First-principles data

Compound; Space group; System; Theory; Remark; Result
AsRuSe; P21; F_{Se}, Wyckoff site 2a, x = 0.35, y = 0.88, z = 0.88; r2SCAN with HSE06 band edges; -; full width at half maximum of the emission band at 300 K for hole capture at charge 0 0.29 eV
C4NSc8; R-3m; -; r2SCAN; -; average volume per atom 16 Å³ per atom
Cd2Na14O9; P-3; Cd_{i}; r2SCAN with HSE06 band edges; further charges may be stable; "number of unpaired spins in charge state +2 0.00; number of unpaired spins in charge state +1 1; number of unpaired spins in charge state 0 0.00"
Nb4FeSi; P4/mcc; (100) surface, ending in half a plane of Si over Nb; r2SCAN; -; work function Φ 4.2 eV
calcium oxalate; Pmna; electron trapped by its own lattice distortion; r2SCAN; the carrier may be free; "self-trapping energy EST 1.24 eV; energy level below the conduction band minimum 2.54 eV; distortion energy E_dist 1.30 eV"
delta′-strontium metasilicate; P21/c; O_{i}; r2SCAN with HSE06 band edges; further charges may be stable; "no-phonon line energy for electron trapping by the defect in charge state -1 3.36 eV; relaxation energy for electron capture in charge state -1 2.42 eV"
ScSe2; C2/m; (201) face, Se termination above Se and Sc, from the bulk band edges; HSE06; -; ionization energy 6.2 eV
Ba6In5N; R-3c; V_{Ba}^0, barium-rich environment; r2SCAN; -; formation energy without structural relaxation 2.39 eV